| Crystal | System | Method | Remark | ΔE_B^initial(Si 2p) vs. the same atom without the defect [eV] | Final-state contribution to the Si 2p core-level shift relative to the same atom without the defect [eV] |
|---|---|---|---|---|---|
| interface model of monoclinic HfO2(001) on a-SiO2 | Si atom (bonded to 3 O at 1.69 to 1.75 Å and 1 Hf at 2.69 Å; 1.4 Å from the defect's centre; 0.6 Å into the amorphous SiO2 from the interface) at an O vacancy (charge -1; spin moment 1 μB; 0.6 Å into the amorphous SiO2 from the interface) in a stack | PBEsol ΔSCF on HSE06 geometries | atoms' shifts narrowly missed their lab check; one small model of the interface; the frozen core made Si's shifts 12% too large in test molecules | -0.91 | -0.62 |